V-substituted 4H-SiC (P63mc, 6.25% of Si atoms replaced, dopant density 3.0×10²¹ cm⁻³), periodic array of neutral dopants, site beside 4 C (quasi-cubic), at the undoped r2SCAN lattice, no spin-orbit coupling by TASK on r2SCAN geometries (remark: not checked against measurements) => calculated mean energy of the majority-spin V d level in the gap (above the valence band edge) 1.71 eV, calculated bottom of the majority-spin V d level in the gap (above the valence band edge) 1.49 eV, calculated top of the majority-spin V d level in the gap (above the valence band edge) 2.03 eV, filling of the majority-spin V d level in the gap 50 %, share on V of the majority-spin V d level in the gap 84 %